Calculated properties

Within r2SCAN, Y2RuPt3Ge4 [P-4m2] is found to have a CIE 1976 lightness of 77, a CIELAB a* of 2, a color parameter b* of 8 and a C* value in CIELAB color space of 8. Within r2SCAN, La3Al2Sn4 [C2/m] is found to have a CIE 1976 lightness of 73, a CIELAB a* of 2, a color parameter b* of -2 and a C* value in CIELAB color space of 2. AgAu4Zn2Al [R-3m] was studied in r2SCAN, where its CIE 1976 lightness equals 87, its CIELAB a* equals 3, its color parameter b* equals -3 and its C* value in CIELAB color space equals 4. Within r2SCAN, ScNiAl3 [Pnma] is found to have a CIE 1976 lightness of 76, a CIELAB a* of 2, a color parameter b* of -3 and a C* value in CIELAB color space of 4. Within r2SCAN, Ce2Rh6P [Fm-3m] is found to have a CIE 1976 lightness of 79, a CIELAB a* of -3, a color parameter b* of -1 and a C* value in CIELAB color space of 3. Within r2SCAN, Mg2Rh5GeP2 [P4/mbm] is found to have a CIE 1976 lightness of 76, a CIELAB a* of 2, a color parameter b* of 3 and a C* value in CIELAB color space of 3. La2Cu3Zn [Fmmm] was studied in r2SCAN, where its CIE 1976 lightness equals 85, its CIELAB a* equals 4, its color parameter b* equals 22 and its C* value in CIELAB color space equals 22. La4Rh3 [R-3m] was studied in r2SCAN, where its CIE 1976 lightness equals 75, its CIELAB a* equals 1, its color parameter b* equals 0.00 and its C* value in CIELAB color space equals 1.